Calculated properties

When Zn2SnO4 (P4122) with Ga replacing 12.5% of the Zn atoms, i.e. 3.1×10²¹ Ga atoms per cm³ (neutral dopants periodically arranged on sites of symmetry 2 with 6-fold oxygen coordination, undoped lattice constants from r2SCAN, SOC omitted) is calculated with HSE06 on r2SCAN geometries (remark: not checked against measurements; another form is close in energy, and other methods may prefer it), the shift of the conduction band minimum on doping, referenced to the host atomic cores is -0.509 eV, the CBM spectral weight is 98 % and the atom-projected weight of Ga at the conduction band edge E_C is 4.9 %.
We ran HSE06 on r2SCAN geometries on Ca-doped GaN (P63mc, 2.78% of Ga sites substituted, 1.2×10²¹ cm⁻³) (non-SOC calculation, ordered array of neutral impurities, host at its undoped r2SCAN lattice constants) (remark: not checked against measurements) and found that its shift of the conduction band minimum on doping, referenced to the host atomic cores is 0.076 eV, its CBM spectral weight is 97 %, its atom-projected weight of Ca at the conduction band edge E_C is 0.2 % and its conduction band edge spin splitting (minority minus majority) is 0.013 eV.